Computed values

formula, method, Rh-I separation at the saddle point for the dissociating bond [Å], "imaginary frequency of the transition state (magnitude, rigid slab) [cm^-1]", transition-state net Bader charge of the adsorbate [e], zero-point vibrational energy correction to the forward reaction barrier [eV]
"RhI3* ⟶ RhI2* + I* at the Si-terminated (011) facet of RhSi (MnP structure type, lattice constants b < a < c)", rev-vdW-DF2, 3.03, 17, -1.11, -0.01